DFT results

r²SCAN+rVV10 run on Sn2TeO7 (C222_1, #20) finished: crystallographic density Dx = 6.84 g/cm^3, E_hull (compound itself excluded from the hull) = 41 meV atom⁻¹, cohesion energy = 4.47 eV/atom